DFT results

Crystal & Space group & Case & Theory & Result \\
\hline
3R-MoSSe & R3m & - & optB88-vdW & atomic volume 20 Å3/atom \\
Cd2ZnHgSe2Te2 & Pc & (2+2) SL & GGA-PBE & mass density 5.981 g/cm3; mean nearest-neighbour distance 2.641 Å; cell parameter a 7.702 Å; b lattice parameter 8.944 Å; lattice parameter c 7.726 Å; lattice parameter β (conventional cell) 109.4 ° \\